First-principles data

We ran DFT-LDA on the (110) surface of MgPd2Zn (P4/mmm) (8.3 Å film) (remark: doubtful: it includes the strain energy of another functional's geometry) and found that its surface energy is 1.72 J/m².

We ran r2SCAN meta-GGA on O incorporated on the S sublattice (O_S) (site 1 of 2) in Cu₂BaGeS₄ (#152) (substituted fraction x = 1/36) and found that its lattice constant a is 6.197 Å, its lattice constant c is 15.50 Å and its change in volume per atom is -0.701 %.

When GaRhZr (#38) is calculated with r2SCAN meta-GGA, the lattice constant a is 3.069 Å, the lattice constant b is 4.359 Å, the lattice constant c is 7.555 Å, the density is 8.671 g/cm³, the mean distance to the nearest neighbour is 2.660 Å and the mean distance from Ga to its 3 nearest neighbours is 2.517 Å.

When a (110)-oriented AlZn₄Ti₅ surface (#123) (t_film = 5.9 Å) is calculated with GGA-PBEsol, the work function is 3.94 eV.

We ran rVV10 on a neutral Ga vacancy (site 4 of 4) in In4Ga4SSe7 (P1) (32-atom cell) (remark: doubtful: it relaxed to a cell whose proportions differ from the given one's by over 8%) and found that its theoretical gap between filled and empty levels is 0.000 eV.

We ran PET-OMAD-S (machine-learned potential) on Al substituting for In in Mg6In2N (P4/mmm) (1 in 8) and found that its substitution energy is 0.46 eV.

We ran GGA-PBEsol on Ta₂Na₂SeS₃ (#156) and found that its volume is 17.9 Å³ per atom.

We ran HISS on a neutral Se vacancy (V_Se) (6-fold site) in a sheet of Al₂Mg₂S₂Se₃ (supercell of 36 atoms) and found that its electron affinity is 2.79 eV.

When a (110)-oriented AuMoTi₂ surface (#225) (t_film = 4.5 Å) is calculated with HISS, the theoretical band gap is 0.00 eV.

When neutral interstitial Li (Liᵢ) in Na₂Te₃Mo₃O₁₆ (#5) (supercell of 24 atoms) is calculated with r2SCAN+rVV10, the net spin moment of the cell is 1 μB.

When a neutral C-on-N antisite in PtNiC6N6 (Fm-3m) (28-atom cell) is calculated with r2SCAN meta-GGA, the theoretical widest gap near the Fermi level is 0.954 eV and the theoretical gap between filled and empty levels is 0.632 eV.

When V₂TiN (#129) is calculated with r2SCAN meta-GGA, the density of states within about 0.4 eV of the Fermi level is 0.765 states/eV per atom.